Calculated properties

HgTl$_3$ [R-3m, no. 166] / r2SCAN+rVV10 / net magnetic moment: 0.00 μB per atom
CsNdO2 [P63/mmc] / hybrid DFT (HSE06) (remark: 4f levels left out) / calculated band gap: 4.23 eV
BiPS$_3$Se [P-1, no. 2] / DFT (r2SCAN) / electronic permittivity by r2SCAN: 6.88
NaCo(CO3)2 [R-3], compare: mixture / PBEsol against the same mixture / energy in PBEsol above the mixture of its competing phases: -18 meV per atom